First-principles data

According to PBEsol, interstitial O next to a vacancy of Ca in CaSi (Cmcm) (in a hole beside the vacant site) (remark: not checked against measurements) has a formation energy relative to that of another arrangement of the same pair of -0.45 eV, a relative formation energy of O (most stable site = 0) under extreme Ca-rich conditions, at which a native defect forms at no energy cost of 3.21 eV, a relative formation energy of O (most stable site = 0) under extreme Si-rich conditions, at which a native defect forms at no energy cost of 0.39 eV and a formation energy relative to the most stable O site, at the midpoint of the chemical potential range of 1.66 eV.